Calculated properties

At the LDA level, HfOS (#198) shows a volume of 15 Å³/atom.

At the PBEsol level, a nanosheet of WS2 (with +1.2% equibiaxial strain applied in the sheet plane) shows an electron affinity of 4.0 eV.

At the r2SCAN level, a carbon substitutional on nitrogen (CN) in TaMoN2 (#164) (doped with 12.5% carbon) shows a lattice constant a of 2.907 Å, a lattice constant c of 5.749 Å, a mean distance from the doped site to its 6 nearest neighbours of 2.180 Å and a change in volume per atom of 1.038 %.

According to LDA, a neutral fluorine interstitial defect (F_{i}) in InAlO3 (#155) (40-atom host supercell, chemical potentials taken from the elemental phases) (remark: doubtful: it includes the strain energy of another functional's geometry) has a formation energy of 0.2 eV.

At the revPBE level, rock-salt ScN(1 1 0) (4.7 Å thin film) (remark: doubtful: it includes the strain energy of another functional's geometry) shows a surface energy of 3.0 J/m2.

According to PBE, Ga2NP(11-20) (#156) (7.1 Å thin film) has a surface energy of 0.3 J/m2.

According to rev-vdW-DF2, a nanosheet of SnSSe (#186) (1 monolayer) has a cleavage energy of 0.3 J/m2.

At the PBEsol level, rock-salt BaTe(1 1 0) (14.8 Å thin film) shows an electron affinity of 2.7 eV. As measured, BaTe (cubic, Fm-3m) has an electron affinity of 1.43 eV (298 K).